Simulation summary

Compound & System & Theory & Remark & Reaction energy of the ligand's uptake [eV] \\
\hline
α-PdCl₂ (110) & reaction Pd* + CO(g) → Pd(CO)* at a top Pd atom (originally bonded to 4 Cl), 1.55 nm² surface cell & RPBE//r²SCAN+rVV10 & not checked against measurements & -0.24 \\